BLYP run on lanthanum iron aluminum oxide La2FeAlO6 (space group P4/mmm), at 5 gigapascals (remark: doubtful) finished: highest spin moment of any atom = 2.052 Bohr magnetons
HSE06@PBE run on PbMgSSe (space group R3m) finished: computed band gap = 1.30 eV
PBE run on yttrium niobate (YNbO4) (space group P-4m2) (remark: without LO-TO splitting) finished: top zone-centre optical mode = 624 1/cm; vs measured: YNbO4 (M fergusonite (monoclinic), C2/c): highest zone-centre phonon 815 cm⁻¹ (powder, Raman-active modes only, Raman spectroscopy)
MACE-MPA-0 (machine-learned potential) run on Ni-Cu-Al compound NiCuAl2 (space group P4/mmm), biaxial ε∥ = +1%, (100) plane finished: mean atomic volume = 12.6 Å³/atom